First-principles data

According to r2SCAN, thallium metaniobate (Amm2) has a volume of 14.0 Å³ per atom.
According to r2SCAN, Mo2SiSe2S4 (P21/c) has a bulk modulus of 24 GPa.
At the r2SCAN level, an Os1 S1 Se1(021) slab (Pmn2₁) (remark: may be polar) shows a surface energy of 1.42 J/m².
According to r2SCAN+U, Al1 Co1 Cs4 Fe4 Ge6 O24 (P-1) has a bulk modulus of 30 GPa.
According to HSE06, Hf1 La1 O6 Ta1 (P2₁2₁2₁) has a static dielectric constant of 25.6.
At the r2SCAN level, Al1 Bi1 O3 (Pcca) shows a bulk modulus of 99 GPa.
According to r2SCAN, LuIn3O6 (R-3) has a density of 7.85 g/cm³, an energy above competing phases of 35 meV/atom and a cohesive energy of 5.15 eV/atom.
At the r2SCAN level, the (001) surface of Nb4Mo7Au6Si20 (I4/mmm) shows a surface energy of 1.11 J/m².